| Compound | Symmetry | System | Functional | Remark | Result |
|---|---|---|---|---|---|
| CaF2-type Ga2Pt | - | in the PtAl2 lattice | PBEsol | - | N(E) within ~0.2 eV of E_F 0.370 states/eV per atom; avg. Fermi velocity v_F 10.81 10⁵ m/s; arithmetic mean of the Voigt and Reuss shear moduli 22.32 GPa; VRH Young's modulus 63.57 GPa; elastic stiffness constant C11 159.9 GPa; elastic stiffness constant C12 128.9 GPa |
| orthorhombic ordered Ga0.5Al0.5 | Cmmm | - | PBE+SOC | doubtful: the k-mesh, or the interpolation on it, may be too coarse | N(E) within ~0.2 eV of E_F 0.408 states/eV per atom; avg. Fermi velocity v_F 14.55 10⁵ m/s |
| rock-salt tin antimonide | Fm-3m | - | PBEsol | - | N(E) within ~0.2 eV of E_F 0.448 states/eV per atom; avg. Fermi velocity v_F 13.39 10⁵ m/s |
| monoclinic Pt5Mo | Cm | biaxially strained by +2% in the (001) plane | LDA | - | N(E) within ~0.2 eV of E_F 0.945 states/eV per atom; E_strained − E_unstrained 11.32 meV/atom; avg. in-plane stress (+ = tension) 5.973 GPa |
| RuNiAl2 | P4/mmm | +4.5% shear strain between [100] and [001] | TPSS | - | N(E) within ~0.2 eV of E_F 0.342 states/eV per atom; avg. Fermi velocity v_F 5.352 10⁵ m/s |
| tetragonal ordered Hf0.5Ti0.5N | P4/mmm | biaxially strained by +1% in the (100) plane | WC | - | N(E) within ~0.2 eV of E_F 0.403 states/eV per atom; avg. Fermi velocity v_F 7.461 10⁵ m/s |
| Mn6ZnInC2 | P4/mmm | - | PBEsol | - | N(E) within ~0.2 eV of E_F 0.988 states/eV per atom; DOS spin polarization near E_F -39.87 %; maximum spin magnetic moment on a single atom 1.859 Bohr magnetons |
| tetragonal ordered Ag2Sb0.5As0.5 | P4mm | - | PBE | - | N(E) within ~0.2 eV of E_F 0.420 states/eV per atom |
| orthorhombic Mo3W4Ta | Cmmm | [010] axis strained uniaxially by +2% | r2SCAN | - | N(E) within ~0.2 eV of E_F 0.424 states/eV per atom; E_strained − E_unstrained 6.796 meV/atom; applied uniaxial stress (σ > 0 for tension) 6.761 GPa |
| orthorhombic WTi2Ge6 | C222 | biaxially strained by -3% in the (001) plane | LDA | - | N(E) within ~0.2 eV of E_F 0.317 states/eV per atom |
| rhombohedral Zr2CN | R-3m | biaxially strained by +1.5% in the (0001) plane | PW91 | - | N(E) within ~0.2 eV of E_F 0.260 states/eV per atom; avg. Fermi velocity v_F 7.963 10⁵ m/s |
| monoclinic PdNi3Ge4 | Pm | - | PBEsol | - | N(E) within ~0.2 eV of E_F 0.320 states/eV per atom |
| γ′-Co3Nb | - | - | PBE | - | N(E) within ~0.2 eV of E_F 0.995 states/eV per atom; avg. Fermi velocity v_F 2.553 10⁵ m/s; arithmetic mean of the Voigt and Reuss shear moduli 135.0 GPa; VRH Young's modulus 341.5 GPa; elastic stiffness constant C11 371.9 GPa; elastic stiffness constant C12 177.8 GPa |
| tetragonal MoTiPb2O6 | P4/mmm | in the Ba2TiMoO6 lattice | PBE | - | N(E) within ~0.2 eV of E_F 0.323 states/eV per atom |
| rhombohedral WVC2 | R-3m | in the TaWC2 lattice | PBE | - | N(E) within ~0.2 eV of E_F 0.615 states/eV per atom; avg. Fermi velocity v_F 4.953 10⁵ m/s |
| hexagonal MoNbN2 | P-6m2 | at p = 10 GPa | PBEsol | - | N(E) within ~0.2 eV of E_F 0.360 states/eV per atom |